DFT results

WSSe, atomically thin sheet by HSEsol (remark: doubtful) -> E_vac − E_VBM 5.56 eV
PbSnO2, sheet, +1.6% biaxial strain in its plane by WC -> E_vac − E_VBM 4.34 eV
GeSe, sheet by r2SCAN+rVV10 -> E_vac − E_VBM 4.36 eV
Sn3GeS8, sheet, +1% uniaxial strain along a shortest lattice vector by GGA-PBE -> E_vac − E_VBM 7.02 eV
TiBr2, atomically thin sheet, uniaxial strain εxx = +1.2%, x ∥ shortest lattice vector by HSE -> E_vac − E_VBM 4.84 eV
BiSbSe3, sheet, +2.25% biaxial strain in its plane by r2SCAN+D4 (remark: doubtful) -> E_vac − E_VBM 6.04 eV
ZrSSe, sheet, on the lattice of PtSSe by HSE06@PBE -> E_vac − E_VBM 6.00 eV
Sb2SeTe2, atomically thin sheet, +1.5% in-plane biaxial strain by HSE06@PBE (remark: doubtful) -> E_vac − E_VBM 5.73 eV
ordered GaTeCl0.5I0.5, atomically thin sheet, +0.75% in-plane biaxial strain by HSE03 (remark: doubtful) -> E_vac − E_VBM 6.55 eV
HfW2S3Se3, atomically thin sheet, +0.5% in-plane biaxial strain by GGA-PBE -> E_vac − E_VBM 5.63 eV
Ge2SeTe, sheet, -1% uniaxial strain in its plane, at right angles to a shortest lattice vector by LDA+SOC -> E_vac − E_VBM 4.49 eV
GaSe, atomically thin sheet, +1.2% in-plane biaxial strain by GGA-PBEsol -> E_vac − E_VBM 5.81 eV
Sb2S3, sheet by GGA-PBEsol -> E_vac − E_VBM 5.80 eV
GaS, atomically thin sheet by GGA-PBE -> E_vac − E_VBM 6.24 eV
CdPb3O4, atomically thin sheet, +0.8% in-plane biaxial strain by HSE06@PBE -> E_vac − E_VBM 5.13 eV
ordered Zn0.5Cd0.5PS3, atomically thin sheet, +2% in-plane biaxial strain by GGA-PBE -> E_vac − E_VBM 6.31 eV